Calculated properties

| Formula | Symmetry | Functional | Remark | Energy of mixing ΔE$_{mix}$ (reference states: NaBiS$_2$ and NaBiSe$_2$, both in space group I41/amd) [meV atom⁻¹] |
|---|---|---|---|---|
| orthorhombic Bi$_2$Na$_2$SeS$_3$ | Imm2, No. 44 | PBEsol+D3(BJ) | doubtful: it includes the strain energy of another functional's geometry | 8.484 |